Task: estimate the DFT (PBE) result for a (001)-oriented surface of intermetallic TaW2 in Fmmm (20.4 Å thick film).
Answer: D(E) averaged from about 0.2 eV below to about 0.2 eV above E_F 0.563 states/eV per atom

Task: estimate the revPBE result for the (100) surface of PdNiSi2 in Pmn21 (8.5 Å film).
Answer: D(E) averaged from about 0.2 eV below to about 0.2 eV above E_F 0.403 states/eV per atom

Task: estimate the DFT-LDA result for a (111)-oriented surface of CaF2-type cobalt disilicide (15.5 Å thick film).
Answer: D(E) averaged from about 0.2 eV below to about 0.2 eV above E_F 0.483 states/eV per atom

Task: estimate the DFT (PBE) result for a (10-11)-oriented surface of intermetallic CdAl4 in R-3m (7.5 Å thick film).
Answer: D(E) averaged from about 0.2 eV below to about 0.2 eV above E_F 0.412 states/eV per atom

Task: estimate the r2SCAN meta-GGA result for a (100)-oriented surface of manganese phosphide in Pnma (10.3 Å thick film).
Answer: D(E) averaged from about 0.2 eV below to about 0.2 eV above E_F 0.486 states/eV per atom, near-E_F spin polarization -13.03 % and largest on-site spin moment 2.662 μ_B

Task: estimate the DFT (PBEsol) result for the (100) surface of ZrGa3 in I4/mmm (3.9 Å film).
Answer: D(E) averaged from about 0.2 eV below to about 0.2 eV above E_F 0.722 states/eV per atom

Task: estimate the DFT (PBE) result for the (001) surface of tetragonal WSi2 in I4/mmm (15.7 Å film).
Answer: D(E) averaged from about 0.2 eV below to about 0.2 eV above E_F 0.382 states/eV per atom

Task: estimate the DFT (PBE) result for the (11-20) surface of ZrMoN2 in P-6m2 (9.0 Å film).
Answer: D(E) averaged from about 0.2 eV below to about 0.2 eV above E_F 0.675 states/eV per atom

Task: estimate the DFT (PBE) result for a (110)-oriented surface of intermetallic Fe2CoAg in Pmmm (6.4 Å thick film).
Answer: D(E) averaged from about 0.2 eV below to about 0.2 eV above E_F 1.123 states/eV per atom, near-E_F spin polarization -63.58 % and largest on-site spin moment 2.786 μ_B

Q: What does DFT (PBEsol) give for a (001)-oriented surface of rutile-type tungsten dioxide (8.0 Å thick film)?
A: The D(E) averaged from about 0.2 eV below to about 0.2 eV above E_F is 0.478 states/eV per atom.

Q: What does DFT (PBEsol) give for the (111) surface of Nb in Im-3m (3.8 Å film)?
A: The D(E) averaged from about 0.2 eV below to about 0.2 eV above E_F is 1.169 states/eV per atom.

Task: estimate the DFT-LDA result for a (110)-oriented surface of HfTiGe2Si2 in F222 (8.6 Å thick film).
Answer: D(E) averaged from about 0.2 eV below to about 0.2 eV above E_F 0.623 states/eV per atom

Q: What does DFT (PBEsol) give for tantalum phosphide in P-6m2?
A: The D(E) averaged from about 0.2 eV below to about 0.2 eV above E_F is 0.155 states/eV per atom.

Q: What does r2SCAN meta-GGA give for the (110) surface of Ti2SiGe in P2/m (4.5 Å film)?
A: The D(E) averaged from about 0.2 eV below to about 0.2 eV above E_F is 0.664 states/eV per atom.

Q: What does DFT (PBEsol) give for intermetallic InGaBi2 in P-4m2 (remark: doubtful: the k-mesh, or the interpolation on it, may be too coarse)?
A: The D(E) averaged from about 0.2 eV below to about 0.2 eV above E_F is 0.267 states/eV per atom.

Q: What does DFT (PBE) give for NbSTe in R3m?
A: The D(E) averaged from about 0.2 eV below to about 0.2 eV above E_F is 1.040 states/eV per atom and the Fermi velocity averaged over the Fermi surface is 2.105 10⁵ m/s.